{"formula": "GaAl4P5", "sg": "I-4", "case": "(100) surface, 4.4 Å film", "xc": "HSE06@PBE", "IP [eV]": 6.2}
{"formula": "monoclinic CsAsSe2", "sg": "No. 14", "case": "v_Se (q = 0) center (site 4 of 4), cell size N_atoms = 32", "xc": "PBEsol+D3", "calculated width of the largest electronic gap close to EF [eV]": 0.965, "calculated energy separation between the highest filled and lowest empty states [eV]": 0.965}
{"formula": "GeSiN2O", "sg": "P21", "case": "neutral O vacancy, 30-atom cell", "xc": "DFT-PBEsol", "avg. 1NN radial relaxation around the defect (+ outward, − inward) [Å]": -0.256, "largest atomic shift in the host crystal [Å]": 0.374}
{"formula": "L21 GaMnCo2", "case": "Ga_Co (q = 0) center, cell size N_atoms = 32", "xc": "DFT-PBE", "density of electronic states g(E) within roughly 0.4 eV on either side of the Fermi level [states/eV per atom]": 0.594, "DOS spin polarization near EF [%]": 47.32, "largest on-site spin moment [μB]": 2.681}